[r2SCAN] Ce2IrPt4Si3 (space group Ibam, no. 72): density = 12.31 g/cm³, energy above competing phases = 17 meV/atom, cohesive energy = 6.33 eV/atom, states at Fermi level = 0.60 per eV per atom
[r2SCAN+rVV10] CsIrO4 (space group Ima2): energy of formation = -0.94 eV per atom
[r2SCAN] FeReO5 (space group P4/n, no. 85): density = 5.91 g/cm³, energy above competing phases = 115 meV/atom, cohesive energy = 5.34 eV/atom
[r2SCAN] RbNaBe2Sb2 (space group P-3m1): energy of formation = -0.32 eV per atom
[r2SCAN] Chevrel-phase BaMo6S8: energy of formation = -1.07 eV per atom
[r2SCAN] Ba2Ag3O4Br2 (space group I4/mmm, no. 139) (remark: the crystal is unstable): energy to give off O2 = -0.36 eV per molecule
[PBE] Cs4PbMnSe4 (space group I-4, no. 82): theoretical least direct gap = 1.54 eV
[HSE06] LiLuTe2 (space group R-3m, no. 166): theoretical least direct gap = 3.17 eV
[r2SCAN+rVV10] BaBe2N2 (space group I4/mcm, no. 140): shear modulus = 65 GPa, Young's modulus = 163 GPa
[r2SCAN+rVV10] KNaAlF5 (space group P4/mmm): energy of formation = -3.47 eV per atom
[r2SCAN+U] BaSr3NiO5 (space group R3m): volume = 15.9 Å³ per atom
[r2SCAN] Ba2GaGeN (space group P2_1/m, no. 11): net moment = 0.00 μB per atom